- gamma AlTi, at 10 GPa: DFT-PBEsol length of lattice vector a 2.728 Å, cell length c 3.944 Å, volumetric mass density 4.234 g/cc, average nearest-neighbour interatomic distance 2.728 Å, d_min(Al–first shell) 2.728 Å, longest Al–X distance (X = first-shell neighbor) 2.759 Å; vs measured: AlTi (tetragonal P4/mmm): a = 2.826, c = 4.074 Å (phase in multiphase Dy-doped Ti-Al alloy, XRD Rietveld refinement); AlTi (γ, L1_0, P4/mmm) at ambient pressure: density = 3.837 g/cm³
- tetragonal AlCo₂Ta in P4/mmm, no. 123: DFT (r2SCAN) minimum optical phonon frequency ω_min at the Γ point (imaginary modes negative) 146.0 cm-1